DFT results

According to DFT (r2SCAN), a (100)-oriented TiNbMn<sub>4</sub>SnSb surface in P4/mmm, #123 has a specific surface energy of 1.26 J m-2.